We ran OFR2 on HfTiN2 (space group Pmmn) and found that its N(E) within ~0.2 eV of E<sub>F</sub> is 0.365 states/eV per atom. When Au2 Ti1 (space group I4/mmm) (+2.4% [100] uniaxial strain) is calculated with LDA, the N(E) within ~0.2 eV of E<sub>F</sub> is 0.682 states/eV per atom, the mean magnitude of the group velocity on the Fermi surface is 1.766 10⁵ m/s, the maximum spin magnetic moment on a single atom is 0.000 Bohr magnetons, the energy relative to the unstrained structure is -0.077 meV per atom and the applied uniaxial stress (σ > 0 for tension) is -0.081 GPa. When As1 Cu3 Se4 (space group P-43m) (P = 0.5 GPa) is calculated with LDA, the N(E) within ~0.2 eV of E<sub>F</sub> is 0.421 states/eV per atom. We ran PBEsol+SOC on Ta4 Ti1 (space group R-3m) and found that its N(E) within ~0.2 eV of E<sub>F</sub> is 1.516 states/eV per atom. We ran HSE06 on BaAuMg2Si (space group I4mm) (on the lattice of BaAuIn2Si) and found that its N(E) within ~0.2 eV of E<sub>F</sub> is 0.358 states/eV per atom. We ran r2SCAN+rVV10 on Ca2 Ga1 Ni1 Pt1 (space group Imm2) (P = 3 GPa) and found that its N(E) within ~0.2 eV of E<sub>F</sub> is 0.466 states/eV per atom. When Co2 Ge2 Zn1 (space group P-3m1) (using the Co<sub>2</sub>SiGe<sub>2</sub> cell parameters) is calculated with PBEsol, the N(E) within ~0.2 eV of E<sub>F</sub> is 0.567 states/eV per atom. When Hf1 Si1 Ti1 (space group P4/nmm) (+2.4% strain along the [110] axis, no transverse cell relaxation) is calculated with PBEsol, the N(E) within ~0.2 eV of E<sub>F</sub> is 0.818 states/eV per atom, the energy relative to the unstrained structure is 7.344 meV per atom and the applied uniaxial stress (σ > 0 for tension) is 5.833 GPa. When CrAg3Se4 (space group P-43m) is calculated with TASK, the N(E) within ~0.2 eV of E<sub>F</sub> is 0.497 states/eV per atom, the spin polarization ratio near the Fermi energy is 58.74 % and the maximum spin magnetic moment on a single atom is 2.752 Bohr magnetons. When Ga1 Pt2 Zn1 (space group I4/mmm) is calculated with r2SCAN, the N(E) within ~0.2 eV of E<sub>F</sub> is 0.208 states/eV per atom, the mean magnitude of the group velocity on the Fermi surface is 11.52 10⁵ m/s, the isotropically averaged Drude plasma energy is 7.466 eV, the free-carrier plasma energy in the ab plane is 6.132 eV, the Drude ħω_p (c-axis component) is 9.593 eV and the ⟨ρλ⟩ (orientational average) is 11.17 10⁻¹⁶ Ω m². When LiAgRuH6 (space group P-6m2) (on the lattice of LiInRuH6) is calculated with r2SCAN, the N(E) within ~0.2 eV of E<sub>F</sub> is 0.291 states/eV per atom. When Mg1 Pd5 (space group Cmmm) ((001)-plane biaxial strain: +2.4%, cell clamped out of plane) is calculated with AM05, the N(E) within ~0.2 eV of E<sub>F</sub> is 1.088 states/eV per atom, the energy relative to the unstrained structure is 17.87 meV per atom and the average in-plane normal stress (+ tensile, − compressive) is 7.383 GPa. We ran AM05+SOC on L12 PtCu<sub>3</sub> and found that its N(E) within ~0.2 eV of E<sub>F</sub> is 0.484 states/eV per atom and its mean magnitude of the group velocity on the Fermi surface is 5.359 10⁵ m/s. We ran PBEsol on Al1 Zr1 (space group P4/nmm) (using the MgZr cell parameters) (remark: doubtful: two programs disagree under PBEsol) and found that its N(E) within ~0.2 eV of E<sub>F</sub> is 1.425 states/eV per atom, its isotropically averaged Drude plasma energy is 4.111 eV, its free-carrier plasma energy in the ab plane is 4.095 eV, its Drude ħω_p (c-axis component) is 4.142 eV, its ⟨ρλ⟩ (orientational average) is 9.791 10⁻¹⁶ Ω m² and its c-axis resistivity–mean free path product is 10.15 10⁻¹⁶ Ω m². We ran r2SCAN+SOC on gamma'-MoC (space group P63/mmc) (at 12 GPa) and found that its N(E) within ~0.2 eV of E<sub>F</sub> is 0.323 states/eV per atom. We ran LDA on Al2 Ir1 (space group Pmmm) (using the Al<sub>2</sub>Cu cell parameters) (remark: doubtful) and found that its N(E) within ~0.2 eV of E<sub>F</sub> is 0.348 states/eV per atom. We ran WC on L21 ScCu<sub>2</sub>In and found that its N(E) within ~0.2 eV of E<sub>F</sub> is 0.378 states/eV per atom and its mean magnitude of the group velocity on the Fermi surface is 5.926 10⁵ m/s. We ran r2SCAN+SOC on Ca1 Cd1 Te2 (space group P4/mmm) and found that its N(E) within ~0.2 eV of E<sub>F</sub> is 0.284 states/eV per atom and its mean magnitude of the group velocity on the Fermi surface is 2.958 10⁵ m/s. We ran HSE06 on C2 Rh1 Y1 (space group Amm2) (+2% strain along the [010] axis, no transverse cell relaxation) and found that its N(E) within ~0.2 eV of E<sub>F</sub> is 0.116 states/eV per atom, its energy relative to the unstrained structure is 5.854 meV per atom and its applied uniaxial stress (σ > 0 for tension) is 6.962 GPa. When Sn1 Ta2 (space group P6<sub>3</sub>/mmc) is calculated with HSEsol+SOC, the N(E) within ~0.2 eV of E<sub>F</sub> is 0.559 states/eV per atom. We ran r2SCAN on Ni2 Sn3 (space group P6<sub>3</sub>/mmc) and found that its N(E) within ~0.2 eV of E<sub>F</sub> is 0.324 states/eV per atom, its VRH shear modulus G is 50.72 GPa, its Young's modulus (Voigt–Reuss–Hill average) is 131.4 GPa, its second-order elastic constant C<sub>11</sub> is 165.6 GPa, its second-order elastic constant C<sub>12</sub> is 87.28 GPa and its second-order elastic constant C<sub>13</sub> is 68.54 GPa. We ran r2SCAN+rVV10 on Ag1 Al1 Co2 (space group P3m1) (+1% [1-100] uniaxial strain) and found that its N(E) within ~0.2 eV of E<sub>F</sub> is 0.435 states/eV per atom, its mean magnitude of the group velocity on the Fermi surface is 4.267 10⁵ m/s, its spin polarization ratio near the Fermi energy is -35.61 % and its maximum spin magnetic moment on a single atom is 2.088 Bohr magnetons. When W2SnS4Se2 (space group P3m1) is calculated with r2SCAN, the N(E) within ~0.2 eV of E<sub>F</sub> is 0.171 states/eV per atom. When Co3 Ni1 (space group Pm-3m) (P = 4.5 GPa) is calculated with HSE06, the N(E) within ~0.2 eV of E<sub>F</sub> is 0.405 states/eV per atom, the spin polarization ratio near the Fermi energy is -37.94 % and the maximum spin magnetic moment on a single atom is 2.059 Bohr magnetons. We ran PBEsol on Ge2 Pd6 Si1 (space group P-62m) (using the Ni<sub>6</sub>Ge<sub>2</sub>Si cell parameters) and found that its N(E) within ~0.2 eV of E<sub>F</sub> is 0.189 states/eV per atom. When Au3 Ni1 (space group P4/mmm) is calculated with HSEsol, the N(E) within ~0.2 eV of E<sub>F</sub> is 0.321 states/eV per atom. We ran rMS-RPBEl on C3 Si5 (space group R3m) and found that its N(E) within ~0.2 eV of E<sub>F</sub> is 0.156 states/eV per atom. When ordered Ta<sub>0.5</sub>Nb<sub>0.5</sub>Pd (space group P4mm) (using the TaVPd<sub>2</sub> cell parameters) is calculated with r2SCAN, the N(E) within ~0.2 eV of E<sub>F</sub> is 0.607 states/eV per atom and the mean magnitude of the group velocity on the Fermi surface is 4.299 10⁵ m/s. When Ag1 Mg1 Zn2 (space group I-4m2) is calculated with LDA, the N(E) within ~0.2 eV of E<sub>F</sub> is 0.233 states/eV per atom and the mean magnitude of the group velocity on the Fermi surface is 10.77 10⁵ m/s. When C2 Ta2 Ti1 W1 (space group P3m1) is calculated with LDA, the N(E) within ~0.2 eV of E<sub>F</sub> is 0.249 states/eV per atom. We ran r2SCAN-L on Au1 Mg1 Sc2 (space group Fm-3m) and found that its N(E) within ~0.2 eV of E<sub>F</sub> is 0.736 states/eV per atom and its mean magnitude of the group velocity on the Fermi surface is 3.547 10⁵ m/s. When Al2 Li1 Ni1 (space group Fm-3m) is calculated with LDA, the N(E) within ~0.2 eV of E<sub>F</sub> is 0.244 states/eV per atom and the mean magnitude of the group velocity on the Fermi surface is 9.397 10⁵ m/s.